DFT results

r2SCAN predicts that the (20-1) face of Mg<sub>2</sub>AlF<sub>7</sub> (C2/m, #12) has a valence band maximum below the vacuum level of 9.47 eV. r2SCAN gives the (110) face of Ba<sub>3</sub>Si<sub>4</sub>H<sub>2</sub> (C2/c, #15) a valence band maximum below the vacuum level of 3.85 eV. r2SCAN+rVV10 predicts that the (001) face of SiO(SO<sub>3</sub>) (Pnma, #62) has a valence band maximum below the vacuum level of 8.88 eV. r2SCAN predicts that the (10-1) surface of BaPTe3 (P21/c) has a valence band maximum below the vacuum level of 5.03 eV. r2SCAN predicts that the (100) face of NaCu<sub>3</sub>Hf<sub>2</sub>O<sub>6</sub> (C2/m, #12) has a valence band maximum below the vacuum level of 4.92 eV. r2SCAN+rVV10 predicts that the (01-12) surface of NdSmO3 (R-3) (remark: 4f levels left out) has a valence band maximum below the vacuum level of 4.38 eV. r2SCAN predicts that the (010) face of PtHfO<sub>4</sub> (Cmmm, #65) has a valence band maximum below the vacuum level of 6.13 eV. r2SCAN gives the (10-14) surface of AcGaO3 (R-3c) a valence band maximum below the vacuum level of 6.20 eV. r2SCAN+rVV10 predicts that the (110) face of Tl<sub>2</sub>ZnSiTe<sub>4</sub> (I-42m, #121) has a valence band maximum below the vacuum level of 4.56 eV. r2SCAN+rVV10 gives the (102) surface of MgBeSe2 (I-42d) a valence band maximum below the vacuum level of 6.33 eV. r2SCAN+rVV10 gives the (0001) face of Bi<sub>2</sub>GeTe<sub>4</sub> (R-3m, #166) a valence band maximum below the vacuum level of 5.40 eV. r2SCAN predicts that the (101) face of BaZnI<sub>4</sub> (P2<sub>1</sub>/c, #14) has a valence band maximum below the vacuum level of 6.73 eV. PBEsol gives the (10-14) face of La<sub>2</sub>MgSiO<sub>6</sub> (R-3, #148) a valence band maximum below the vacuum level of 6.06 eV. r2SCAN gives the (11-20) face of ZnGaON (P3m1, #156) a valence band maximum below the vacuum level of 5.88 eV. r2SCAN+rVV10 predicts that the (110) surface of ZnAlNOF6 (Imma) has a valence band maximum below the vacuum level of 8.30 eV. r2SCAN predicts that the (001) face of GaSbTe (Pnma, #62) has a valence band maximum below the vacuum level of 5.15 eV. r2SCAN+rVV10 predicts that the (010) face of Li<sub>2</sub>Cd<sub>3</sub>GeTe<sub>3</sub>Se<sub>2</sub>S (Cm, #8) has a valence band maximum below the vacuum level of 5.77 eV. r2SCAN predicts that the (10-2) face of MgAl<sub>3</sub>GeN<sub>5</sub> (P2<sub>1</sub>, #4) has a valence band maximum below the vacuum level of 5.13 eV. r2SCAN+rVV10 predicts that the (110) surface of MgSnP2 (I-42d) has a valence band maximum below the vacuum level of 5.69 eV. r2SCAN predicts that the (001) face of BeSbAs (P4<sub>1</sub>2<sub>1</sub>2, #92) has a valence band maximum below the vacuum level of 5.05 eV. r2SCAN+rVV10 predicts that the (0001) face of Bi<sub>2</sub>VTe<sub>4</sub> (R-3m, #166) has a valence band maximum below the vacuum level of 4.58 eV. r2SCAN+rVV10 predicts that the (010) face of InSiAs (Imm2, #44) has a valence band maximum below the vacuum level of 4.59 eV. r2SCAN predicts that the (0001) face of Mg<sub>2</sub>GaAl<sub>3</sub>C<sub>4</sub> (P-3m1, #164) has a valence band maximum below the vacuum level of 3.96 eV. r2SCAN+rVV10 predicts that the (0001) face of SnPTe<sub>3</sub> (R-3, #148) has a valence band maximum below the vacuum level of 4.92 eV.